DFT results

Calculations on a sheet of UB2O6 in C2 (2 layers) with LDA+U+SOC yield a VBM depth below vacuum of 8.31 eV.

Calculations on tetragonal Cd2ZnSeTe2 (100) in #119 (4.4 Å film) with HSEsol yield a VBM depth below vacuum of 5.92 eV.

Calculations on tetragonal CuSO4 (101) in #112 (7.9 Å film) with PBEsol yield a VBM depth below vacuum of 7.35 eV.

Calculations on monoclinic ordered Ga0.5Al0.5Cl2 (001) in #14 (4.7 Å film) with HSE12 yield a VBM depth below vacuum of 7.75 eV.

Experiment gives CsBr (Pm-3m) an ionisation energy of 7.29 eV (photoelectric threshold). Calculations on hexagonal CsBr (10-10) in #194 (12.9 Å film) with PBEsol+SOC yield a VBM depth below vacuum of 4.69 eV.

Calculations on tetragonal Na4InBr5 (100) in #87 (14.4 Å film) with HSE06 yield a VBM depth below vacuum of 4.60 eV.

With HSE06, we obtain for the (010) surface of Sn2STe in Pmc21 (13.8 Å film) a VBM depth below vacuum of 4.94 eV.

Calculations on monoclinic Ba2N2At (010) in #15 (8.8 Å film) with HSE06 (remark: doubtful: this k-mesh is coarse for a metal) yield a VBM depth below vacuum of 2.55 eV.